Simulation summary

We ran PET-OMat-S+D3(BJ) (machine-learned potential) on Sn substituting for In (site 1 of 7) in a sheet of In7GaSe5S3 (1 in 14) and found that its substitutional energy is 0.62 eV.
When a Na_Ge center (6-fold site) in cubic spinel Ge3N4 (1 out of 12) is calculated with PBEsol (remark: doubtful), the substitutional energy is 5.52 eV.
When a Ru_Mo center in Mo2GaC MAX phase (P63/mmc, no. 194) (1 out of 16) is calculated with HSE06, the substitutional energy is 0.64 eV.
When a Se_S center (site 7 of 7) in monoclinic W4S7Te (Pm, no. 6) (1 out of 28) is calculated with r²SCAN-L (remark: doubtful: it includes the strain energy of another functional's geometry), the substitutional energy is 0.48 eV.